Calculated properties

hybrid DFT (HSE06) run on trigonal Gd2Cs2TeS3 in P3m1 finished: theoretical least direct gap = 1.67 eV, theoretical band gap with spin-orbit coupling = 1.45 eV
DFT (r2SCAN) run on tetragonal Pt9RhV2 in P4/mmm finished: formation energy = -0.4 eV/atom